1. Si (Fd3̄m, no. 227), Co_Si at the 30° Shockley partial, Burgers vector 1/6⟨112⟩, line along ⟨110⟩, glide plane (111), core structure: glide set, with its core atoms paired along the line, one defect per 15.4 Å of line: dielectric-dependent r2SCAN hybrid on r2SCAN geometries (remark: the same calculation in r2SCAN missed its lab check; for the charge and state that HSE06 prefers) defect–dislocation binding energy for q = -1, positive for attraction 0.81 eV
2. GaAs (F4̄3m, no. 216), Ni_i at the Ga-terminated core of the 90° Shockley partial, Burgers vector 1/6⟨112⟩, line along ⟨110⟩, glide plane (111), core structure: glide set, with the double-period reconstruction, one defect per 16.0 Å of line: HSE06 on r2SCAN geometries (remark: the same calculation in r2SCAN missed its lab check in Si; includes the potential of a charged line, which depends on the cell) segregation energy to the dislocation with E_F at VBM + 0.45 eV, sign chosen so that positive means attraction 1.24 eV, segregation energy to the dislocation with E_F at VBM + 1.19 eV, sign chosen so that positive means attraction 0.60 eV
3. SiC (F4̄3m, no. 216), vanadium on the silicon sublattice at the Si-core Lomer dislocation, Burgers vector 1/2⟨110⟩, line along ⟨110⟩, glide plane (001), core structure: 5/7 ring, one defect per 12.3 Å of line: dielectric-dependent r2SCAN hybrid on r2SCAN geometries (remark: the same calculation in r2SCAN missed its lab check in Si; the crystal between the cell's cores is strongly sheared) segregation energy from the bulk (charge state +1) to the dislocation core (charge state 0), Fermi level at mid-gap, sign chosen so that positive means attraction 1.08 eV
4. GaN (P6₃mc, no. 186), Ni_i at a pure-edge threading dislocation with b = 1/3⟨11-20⟩, Burgers vector 1/3⟨11-20⟩, line along [0001], glide plane (1-100), core structure: 5/7 ring, one defect per 10.4 Å of line: dielectric-dependent r2SCAN hybrid on r2SCAN geometries (remark: the same calculation in r2SCAN missed its lab check in Si; relaxed with another moment than in these methods) binding energy of the defect to the dislocation, positive for attraction, Fermi level 51% of the way from VBM to CBM, charge state 0 at the core vs +1 in the bulk 4.22 eV